DFT results

## HfS2, neutral S vacancy in a sheet, 36-atom cell, S-rich
PET-OMat-S+D3(BJ) (machine-learned potential) results
formation enthalpy: 3.36 eV